hexagonal Mo₂GeN (P6₃/mmc) by r²SCAN+rVV10 => calculated VBM–CBM gap 0.00 eV
Y2RuFeZn (Imm2) by r2SCAN => volume 19.8 Å³ per atom
tetragonal CdAgNaGeSe₄ (I-4), uniaxial strain ε = -0.5% along [100] by PET-MAD-S 1.6 (machine-learned potential) => volume 27.3 Å³ per atom
monoclinic ordered Al₂S₂Te₀.₅Se₀.₅ (Cm), (100) in-plane biaxial strain of -1.5% by rVV10 (remark: without LO-TO splitting) => highest-frequency Γ mode without LO–TO splitting 478 cm^-1
hexagonal MoN (P6₃/mmc) by r2SCAN (remark: without LO-TO splitting) => highest-frequency Γ mode without LO–TO splitting 601 cm^-1
rhombohedral AcCsSSe (R3m) by LAK (remark: doubtful) => harmonic mean of the directional hole effective masses 1.084 m_0
trigonal ordered SbSeBr₀.₂₅Cl₀.₇₅ (P3m1) by evGW@r²SCAN => calculated VBM–CBM gap 1.61 eV
tetragonal AlCuMg₂Se₄ (I-42m), (100) in-plane biaxial strain of +1.5% by HSE06 => lowest zone-center optical phonon frequency (negative if imaginary) 67.92 cm^-1
Sn4Se3S3 (P2/m) by optPBE-vdW => volume 25.9 Å³ per atom
rhombohedral Pb₃Mg₂ (R-3m), +2.4% shear, axes [0001] and [11-20] by PBEsol => lowest zone-center optical phonon frequency (negative if imaginary) 15.18 cm^-1
Co2HfGa (P4/mmm), +1.5% biaxial strain in the (001) plane by WC => density of electronic states g(E) within roughly 0.2 eV on either side of the Fermi level 0.897 states/eV per atom, mean Fermi speed 2.433 10⁵ m/s
cubic InIrZrMg (F-43m), (001) in-plane biaxial strain of +3% by r2SCAN => volume 18.3 Å³ per atom